{"compound": "surface reaction MoF5* + Si* ⟶ MoF4* + SiF* on the Mo(110) slab", "method": "harmonic transition-state theory on r²SCAN+rVV10//rev-vdW-DF2", "remark": "the same calculation in rev-vdW-DF2 missed its lab check on barriers", "log10(kf/s⁻¹) at 200 °C, per site at unit coverages": 4.3, "log10(kf/s⁻¹) at 300 °C, per site at unit coverages": 5.9, "log10(kf/s⁻¹) at 400 °C, per site at unit coverages": 6.9, "300 °C reverse rate constant per site at unit coverages, log10(k/s⁻¹)": -1.1}
{"compound": "Langmuir–Hinshelwood step AlCl(a) + H(a) → Al(a) + HCl(a) on the (0001) face of Ru", "method": "harmonic transition-state theory on optB88-vdW//rev-vdW-DF2", "remark": "the same calculation in rev-vdW-DF2 missed its lab check on barriers; no saddle was found on the path", "log10(kf/s⁻¹) at 200 °C, per site at unit coverages": -9.1, "log10(kf/s⁻¹) at 300 °C, per site at unit coverages": -4.9, "log10(kf/s⁻¹) at 400 °C, per site at unit coverages": -1.9, "300 °C reverse rate constant per site at unit coverages, log10(k/s⁻¹)": 12.9}